Task: estimate the r²SCAN result for a (20-21) slab of hexagonal TiCo6Ge6 in P6/mmm, hexagonal.
Answer: surface energy γ 1.58 J m-2

Task: estimate the r²SCAN result for triclinic KSnO2 in P-1, triclinic.
Answer: mass density 4.49 g/cm³, formation energy with respect to competing phases 26 meV per atom and atomisation energy per atom 4.16 eV/atom